Simulation summary

[r²SCAN] SrRu2Ga2C in P4/mmm: formation energy = -0.35 eV/atom
[r2SCAN+U] BiNi₂ScO₆ in R3, no. 146: formation energy = -1.84 eV/atom
[HSE06+D3] CaPb₇Ti₁₂O₃₂ in Cm, no. 8: formation energy = -2.64 eV/atom
[r²SCAN] ScNb₂O₆ in P2₁/c, no. 14: formation energy = -3.12 eV/atom